Computed values

When gaseous NbCl5(C2H4) (name: pentachloro(ethylene)niobium) is calculated with binary-encounter-Bethe (BEB) theory on Hartree-Fock orbitals with an ωB97M-V threshold (remark: not checked against measurements), the total electron-impact ionization cross section Q_ion(100 eV) is 22.6 Å², the total electron-impact ionization cross section Q_ion(200 eV) is 17.7 Å², the total electron-impact ionization cross section Q_ion(500 eV) is 10.3 Å² and the total electron-impact ionization cross section Q_ion(1000 eV) is 6.22 Å².
We ran binary-encounter-Bethe (BEB) theory on G0W0 levels//ωB97X-D3(BJ) on gaseous NbCl5(PH3) (name: pentachloro(phosphine)niobium) (remark: not checked against measurements) and found that its total electron-impact ionization cross section Q_ion(100 eV) is 25.7 Å², its total electron-impact ionization cross section Q_ion(200 eV) is 19.6 Å², its total electron-impact ionization cross section Q_ion(500 eV) is 11.2 Å² and its total electron-impact ionization cross section Q_ion(1000 eV) is 6.68 Å².